Computed values

TASK predicts that Sc2TeSeH2 [P-6m2] has an electron effective mass m* of 0.36 m_e.